DFT results

4H-SiC [P63mc], Mn on Si's site, 4H polytype, quasi-cubic (k) Si site, charge -1, 4 unpaired electrons by r2SCAN (remark: rough, as its electronic state depends on the k-points) => separation between the manganese atom and each of its 4 nearest carbon atoms 2.01 Å